With DFT (PBE), we obtain for Ag₂CdSn (P3m1, No. 156) (+1.5% (101̄0) biaxial strain) a theoretical bandgap of 0.00 eV.
Calculations on Sr₂ZrSnO₆ (Pmm2, No. 25) with rSCAN yield a theoretical bandgap of 3.37 eV.